Simulation summary

Q: What does rev-vdW-DF2//r²SCAN+rVV10 give for the reaction Ru(EtCp)2 → C14H17Ru* + H* (by C-H scission; Ru(EtCp)2 = bis(ethylcyclopentadienyl)ruthenium) at a full inhibitor layer of butylamine (bound by BuNH2 → C4H10N* + ½ H2; 2.5 per nm²), less one molecule per cell, on Ru(0001) (clean surface) (surface cell area 1.57 nm²) (remark: not checked against measurements; the inhibitors move aside, over an unknown barrier)?
A: The ΔE_rxn (separated reactants → adsorbed products) is -2.45 eV.

Task: estimate the r²SCAN+rVV10//rev-vdW-DF2 result for CH₃C(O)CC(CH₃)O(ads) → CH₃CCC(CH₃)O(ads) + O(ads) on the Mo(110) surface (remark: not checked against measurements).
Answer: ΔE_rxn (species adsorbed separately) -1.89 eV